Calculations on a short-circuited Pd(001)/PbZr0.5Ti0.5O3(001)/Pd(001) capacitor with a tetragonal P4mm film (16 cation planes thick, ending in (Zr,Ti)O2 below and PbO above, ordered alloy, fcc Pd strained to fit the film, single domain, polarized toward the top interface, planes counted from the interface that the polarization points away from) with r2SCAN+rVV10 (remark: not checked against measurements) yield an out-of-plane polar cation-anion offset in cation plane 7 of 0.37 Å, an out-of-plane polar cation-anion offset in cation plane 8 of 0.50 Å, an out-of-plane polar cation-anion offset in cation plane 9 of 0.37 Å, an out-of-plane polar cation-anion offset in cation plane 10 of 0.50 Å, an out-of-plane polar cation-anion offset in cation plane 11 of 0.37 Å and an out-of-plane polar cation-anion offset in cation plane 12 of 0.50 Å.

With r2SCAN+rVV10, we obtain for the band of the O-H stretch of OH bonded to Hf and Si (one mode per cell) at the reacting site before the step Hf-O-H* + SiH(NMe2)3 → Hf-O-SiH(NMe2)2* + HNMe2 (earlier: HfCl4 binds at O-H and loses Cl as HCl, then H2O replaces the grafted group's Cl with OH, releasing HCl (three times)) on α-cristobalite SiO2(101) surface with 4.9 single silanol groups per nm² (simulation cell of 1.6 nm²) a mean length of the stretching bonds of 0.969 Å and a Cartesian force constant between the bond's two atoms (along the bond) of 46.2 eV/Å².

Calculations on the reaction HCOOH* → HCO* + OH* on Ru(0001) precovered with 9.8 O per nm² (1.02 nm² cell) with RPBE//rev-vdW-DF2 (remark: the barrier may be too high, as the path starts above the reactants' lowest state; the layer rearranges into a higher form than its reference, and a lower one may exist) yield an activation barrier from the adsorbed reactant of 1.20 eV, a reverse activation barrier from the separately adsorbed products of 0.17 eV and an energy of the transition state less that on the clean surface, both relative to the gas of 0.71 eV.

With PBEsol on rescaled r2SCAN geometries, we obtain for a free-standing [0001] NW (diameter 0.87 nm) of NbSi2 (#180) (27 atoms per unit cell, composition Nb9Si18, T = 300 K, transport along the wire axis) (remark: not checked against measurements; partly reconstructed from the ideal cut; functionals differ widely on its moments; very sensitive to the Fermi level) a ballistic conductance (Fermi level shifted by -0.2 eV) of 1.48 G₀, a ballistic conductance (Fermi level shifted by -0.1 eV) of 0.713 G₀, a ballistic conductance (Fermi level shifted by +0.1 eV) of 1.70 G₀ and a ballistic conductance (Fermi level shifted by +0.2 eV) of 2.23 G₀.

With HSE06, we obtain for interstitial O in amorphous In-Ga-O with an In/Ga atomic ratio of 1/5 (at a site where it relaxes in charge state 0 to a peroxide ion, with O–Ga bonds of 1.97 and 2.01 Å on one O and 1.92 and 2.02 Å on the other) (remark: a learned potential made the glass; not checked against measurements, and a related check on crystals missed; a single hole may be bound too weakly; one site in one model; includes a lasting rearrangement of the glass; a lower form of another sort isn't counted) an effective correlation energy U of -1.77 eV.

Calculations on a Zn atom (bonded to 4 O; to 3 O without the defect; 3.69 Å from the defect) at an O vacancy (charge +2; the missing O was bonded to 3 Zn; nearest metals Zn at 2.1 Å, Zn at 2.7 Å, Zn at 2.7 Å, Ga at 3.2 Å and Zn at 3.3 Å) in a-GaZnO (Ga:Zn = 1:2) with r2SCAN (remark: such values missed their lab check; a learned potential made the glass; includes a lasting rearrangement of the glass) yield a quadrupole coupling C_Q of ⁶⁷Zn of 27.1 MHz and a field-gradient asymmetry η of 0.19.

Calculations on an isolated O adatom on Rh(110) with transition-state theory on RPBE with PBEsol's prefactor (remark: the same calculation in r2SCAN+rVV10 missed its lab check on barriers) yield a rate per path of hopping in the easiest direction (25 °C) of 4.5 s⁻¹, a rate per path of hopping in the easiest direction (100 °C) of 1300 s⁻¹, a rate per path of hopping in the easiest direction (250 °C) of 850000 s⁻¹ and a rate per path of hopping in the easiest direction (400 °C) of 3.1e+07 s⁻¹.

With ωB97M-V/C-PCM//B3LYP-D4, we obtain for hydrolytic Si–N scission mediated by aqueous H3PO4 in a Si(NH2)2F-NH2 cluster representing silicon nitride (with 3 extra explicit water molecules and 1 M etchant, via an associative route) (remark: this method missed its lab check; another of the molecules may react from a side branch more easily; ωB97M-V's Si-N barriers are far below those from measured etch rates) a Gibbs energy barrier at 25 °C (largest rise from the reactants or any minimum reached first) of 56.5 kJ/mol and a log10 of the Eyring rate per bond in s⁻¹ (25 °C, 1 mol/L of etchant) of 2.9.

Calculations on antipolar orthorhombic (Pbca) HfO2 with Y on 6.25% of the cation sites and compensating vacancies on 1.56% of the O sites (clamped to the polar phase's (111) plane at -3% biaxial strain, in its own lowest orientation, one quasi-random Hf30Y2O63 cell) with r2SCAN (remark: not checked against measurements) yield a shortest edge of the pseudocubic cell of 4.990 Å, a middle edge of the pseudocubic cell of 5.036 Å and a longest edge of the pseudocubic cell of 5.177 Å.

Calculations on the recoil ejection of HfF4 from the surface of fluorinated m-HfO2(001) (7.6 bridging F nm⁻²), further modified with 0.9 nm⁻² of O each replaced by 2 F (one trajectory at a recoil energy of 12.74 eV, collective outward-normal kick to HfF4 including bridging ligands, 3 Hf-O and 3 F-Hf surface bonds, Hf 1.70 Å below the highest atom, 1.06 nm² cell, 0 K) with r2SCAN molecular dynamics (remark: may be off, as the trajectory didn't conserve energy well) yield a rise of the HfF4 (at 16.79 fs) of 0.51 Å, a rise of the HfF4 (at 37.59 fs) of 1.05 Å, a rise of the HfF4 (at 58.58 fs) of 1.52 Å, a rise of the HfF4 (at 85.58 fs) of 2.01 Å, a rise of the HfF4 (at 117.35 fs) of 2.50 Å and a rise of the HfF4 (at 154.68 fs) of 3.02 Å.

Calculations on randomly placed W atoms on Al sites in RuAl (Pm-3m) (11.8 per 100 lattice sites, or 24% of the Al sites) with PBEsol yield a typical distance from W to the nearest W of 3.10 Å, a typical distance from W to the nearest Al of 2.95 Å, a typical distance from W to the nearest Ru of 2.53 Å, a typical distance from Al to the nearest Al of 2.95 Å, a typical distance from Al to the nearest Ru of 2.57 Å and a typical distance from Ru to the nearest Ru of 2.98 Å.

Calculations on the reactant complex of the gas-phase protolysis Cu(dmap)2 + CH3OH → Cu(CH3O)(dmap) + Hdmap (doublet; Hdmap: 1-dimethylamino-2-propanol, dmap: 1-dimethylamino-2-propoxide) with ωB97X-D3(BJ) yield a H-O distance (bond that the reaction forms) of 1.71 Å and a H-O Mayer bond order (bond that the reaction forms) of 0.12.

With HSE06 ΔSCF on r2SCAN geometries, we obtain for an In atom (with a share of the trapped electrons; neighbours O at 2.15, 2.20, 2.28 and 2.33 Å; nearest metal Ga at 2.78 Å; 1.67 Å from the defect) at an O vacancy (charge 0; the missing O was bonded to 2 In and 1 Ga; nearest metals In at 1.7 Å, Ga at 1.8 Å, In at 2.6 Å, Zn at 3.7 Å and Ga at 3.8 Å) in amorphous phase of In-Ga-Zn-O with 10:1:1 cation stoichiometry (remark: not checked against measurements; a learned potential made the glass) a core-level In 3d binding-energy shift (relative to its element's mean in the defect-free film) of 0.26 eV.

Calculations on the reaction Ni(dmap)2* → Ni(CH3N(CH3)CH2C(CH3)O)(dmap)* + H* on Al/Ni-terminated NiAl(110) precovered with 4.9 C2H5 per nm² (1.64 nm² cell, dmap: 1-dimethylamino-2-propoxide) with r2SCAN+rVV10//rev-vdW-DF2 (remark: the same calculation in rev-vdW-DF2 missed its lab check on clean surfaces' barriers; the barrier may be too high, as the path starts above the reactants' lowest state; it binds differently on the clean surface) yield an energy of the transition state less that on the clean surface, both relative to the gas of 1.56 eV.

Calculations on Cu(dmap)2* → Cu(CH3N(CH3)CH2C(CH3)O)(dmap)* + H*, θ-CuAl2(001) (Al-terminated), 5.5 C2H5 nm⁻² precoverage (1.83 nm² cell, dmap: 1-dimethylamino-2-propoxide) with r2SCAN+rVV10//rev-vdW-DF2 (remark: the same calculation in rev-vdW-DF2 missed its lab check on clean surfaces' barriers; the surface itself rearranges; the layer rearranges into a higher form than its reference, and a lower one may exist) yield an energy of the transition state relative to the gas-phase reactant of 0.69 eV.

Calculations on the reaction Al(C2H5)2(hfac)* → Al(C2H5)(hfac)* + C2H5* on Al/Cu-terminated η2-CuAl(001) (axes b < c < a) (hfac: hexafluoroacetylacetonate) with harmonic transition-state theory on r2SCAN+rVV10//rev-vdW-DF2 (remark: the same calculation in rev-vdW-DF2 missed its lab check on barriers) yield a log10 of the forward rate constant in s⁻¹ (200 °C) of 7.7, a log10 of the forward rate constant in s⁻¹ (300 °C) of 8.5, a log10 of the forward rate constant in s⁻¹ (400 °C) of 9.1, a log10 of the backward rate constant in s⁻¹ (300 °C, per site at unit coverages) of 1.6 and a log10 of the reaction probability per collision from the gas (300 °C) of 0.0.

With LDA, we obtain for polar orthorhombic (Pca21) Hf0.5Zr0.5O2 with Ba on 3.12% of the cation sites and compensating vacancies on 1.56% of the O sites (clamped to the polar phase's (001) plane at -2% biaxial strain, in its own lowest orientation, one quasi-random Zr16Hf15BaO63 cell) (remark: not checked against measurements) a shortest edge of the pseudocubic cell of 4.899 Å, a middle edge of the pseudocubic cell of 5.113 Å and a longest edge of the pseudocubic cell of 5.236 Å.

With r2SCAN with HSE06 band edges, we obtain for a Sn_Mg center in MgZnO2 (#26) (ordered alloy) (remark: an unsure finite-size correction; a charge may not be stable; such peaks were too low in GaN) an emission peak if radiative (hole capture at charge +1) of 2.00 eV.

Calculations on H2 on bare La2O3(0001) in its hexagonal polymorph (not dissociated, surface concentration 0.83E14 cm-2) with RPBE-D3//r2SCAN+rVV10 yield an adsorption energy (negative if bound) of -0.08 eV.

Calculations on the surface reaction HfNI3_ads → HfNI2_ads + I_ads on HfN(100), Hf/N termination with rev-vdW-DF2 (remark: this method missed its lab check; the saddle has no imaginary mode on a rigid slab) yield an activation barrier from the adsorbed reactant of 0.32 eV.

With PBE0-D3(BJ)/SMD//B3LYP-D4, we obtain for the wet-etch step in which aqueous H3O⁺ cleaves the Si-Si bond of the Si cluster model SiH(SiH3)F-SiH3 by acid hydrolysis (with 3 extra explicit water molecules and 1 M etchant, via an associative route) (remark: this method missed its lab check; probably too high, as the hydronium must stay beside the bond) a Gibbs energy of the reactant complex relative to the separated reactants (25 °C) of 35.6 kJ/mol, a Gibbs energy of the intermediate relative to the separated reactants (adduct, 25 °C) of 64.0 kJ/mol, a Gibbs energy of the second transition state relative to the separated reactants (Si-Si breaks and 2 H transfers, 25 °C) of 154.0 kJ/mol and a Gibbs energy of the product complex relative to the separated reactants (25 °C) of -39.9 kJ/mol.

With HSE06 on r2SCAN geometries, we obtain for an O atom (bonded to 2 In and 1 Ga at 1.79 to 2.12 Å) in amorphous In-Ga oxide (In:Ga = 1:2) (defect-free, quenched sample 3) (remark: such values missed their lab check; a learned potential made the glass; the sign means little, as η is near 1) a quadrupole coupling C_Q of ¹⁷O of 5.14 MHz.

With r2SCAN, we obtain for an O atom (bonded to 2 Ga and 1 Zn at 1.80 to 2.00 Å) in a-GaZnO (Ga:Zn = 2:1) (melt-quench model no. 3, without defects) (remark: such values missed their lab check; a learned potential made the glass) a quadrupole coupling C_Q of ¹⁷O of 5.96 MHz and a field-gradient asymmetry η of 0.16.

With HSE06 on r2SCAN geometries, we obtain for an O atom (bonded to 3 In at 2.05 to 2.15 Å) in a-InGaO (In:Ga = 2:1) (melt-quench model no. 6, without defects) (remark: such values missed their lab check; a learned potential made the glass) a quadrupole coupling C_Q of ¹⁷O of 5.01 MHz.

With HSE06, we obtain for a B_Si-Al_Si pair in zircon-type HfSiO4 (charge -1, spin 1/2, about Cs symmetry, nucleus: B with 4 O at 1.45 to 1.62 Å, part of the defect, 1.62 Å from the atom with the most spin) a quadrupole coupling eQVzz/h of ¹¹B of 1.68 MHz, a field-gradient asymmetry η of 0.14, a net spin on the atom (in its Voronoi cell) of -0.014 electrons, a net s spin on the atom (in its PAW sphere) of -0.003 electrons and a net p spin on the atom (in its PAW sphere) of -0.012 electrons.

Calculations on the aqueous cleavage of the Si-N bond of SiH(OH)2-NHSiH3 (a cluster model of silicon nitride) by HO2⁻ (keeping its O-O bond) (3 further explicit waters, etchant at 1 mol/L, associative path) with PBE0-D3(BJ)/SMD//B3LYP-D4 (remark: this method missed its lab check) yield a Gibbs energy of the product complex relative to the separated reactants (25 °C) of -29.2 kJ/mol.

With DD-r2SCAN, we obtain for a Cl_C-As_Si pair in 4H-SiC (hk pair with h on the Si sublattice and k on the C sublattice, net magnetic moment 1 μB when the charge is +3 and 0 μB when it is +2) (remark: the pair isn't bound at some charges; such values missed their lab check) a relaxation energy (charge +3, from the geometry of charge +2) of 0.56 eV, a Huang Rhys factor (charge +3, from the geometry of charge +2) of 19, an effective phonon energy (charge +3, along the +3/+2 configuration coordinate) of 26 meV, a relaxation energy (charge +2, from the geometry of charge +3) of 0.54 eV, a Huang Rhys factor (charge +2, from the geometry of charge +3) of 14 and an effective phonon energy (charge +2, along the +3/+2 configuration coordinate) of 35 meV.

Calculations on a C_i-Al_Si pair in c-Si (μ_tot(q = +1) = 0 μB, μ_tot(q = 0) = 1 μB, q = 0 in a metastable atomic configuration) with DD-r2SCAN (remark: it has rearranged away from the named sites; the same atoms are lower as another defect; from an extrapolated curve; such barriers missed their lab check, and real ones can be far lower) yield a classical capture barrier from the configuration-coordinate curves (electron capture at charge +1) of 1.64 eV.

Calculations on gaseous VCl3(NiPr2)⁻ (triplet, anion of: trichloro(diisopropylamido)vanadium) with ωB97X-D3(BJ) yield a V-Cl distance (center to ligand) of 2.285 Å, a V-N distance of 1.846 Å, a smallest Cl-V-Cl angle of 107 degrees, a largest Cl-V-Cl angle of 116 degrees, a smallest Cl-V-N angle of 108 degrees and a largest Cl-V-N angle of 110 degrees.

With r2SCAN, we obtain for a H_i-Mo_W pair in 2H-WS2 (#194) (2H polytype, at the measured lattice, charge -1, Cs symmetry, local vibrational mode: the highest of 4, mainly a stretch of S-H) (remark: rough, as the stretch pulls hard on its neighbours) an isotope shift of the harmonic wavenumber (D in place of the defect's H) of -486.9 cm-1, a harmonic H/D wavenumber ratio (D in place of the defect's H) of 1.399 and an isotope shift of the harmonic wavenumber (³⁴S in place of ³²S at an S 1.45 Å from the defect's H) of -1.0 cm-1.

Calculations on V impurity in TiSi2 (#70) (element-rich limits at μ_i = μ_i(pure element) or where a vacancy formation energy reaches zero, other compounds neglected) with optB86b-vdW on r2SCAN geometries (remark: not checked against measurements) yield an equilibrium activation energy of diffusion as an interstitial, from its most stable site (Ti-rich) of 2.78 eV and an equilibrium activation energy of diffusion as an interstitial, from its most stable site (Si-rich) of 4.43 eV.

With optB88-vdW//rev-vdW-DF2, we obtain for Ti(N(CH3)2)2Cl2 adsorbed on Al-terminated Al3Ti(110) precovered with 5.0 C2H5 per nm² (A = 1.4 nm²) (remark: the same calculation in rev-vdW-DF2 missed its lab check on clean surfaces; it binds differently on the clean surface) a change in adsorption energy from the clean surface (positive if weaker) of 1.49 eV.